Simulation summary

We ran PBEsol on MgZnGe2O6 (C2/c) and found that its mean Mg–neighbor distance (6 nearest neighbors) is 2.086 Å and its mean Zn–neighbor distance (6 nearest neighbors) is 2.138 Å.